Computed values

Q: What does DFT (PBE) give for orthorhombic AuGaS2 [C222, #21]?
A: The magnetic moment per atom is 0.00 μ_B/atom.